Simulation summary

[MACE-MPA-0 (machine-learned potential)] CdGe3S4 (space group #160) (remark: doubtful: the cell and its end members may not have kept one structure): energy of mixing ΔE_mix (reference states: GeS and CdS, both in space group R3m) = -9.394 meV per atom